CaFeSi (space group Cmme) by hybrid DFT (HSE06) -> theoretical band gap 0.00 eV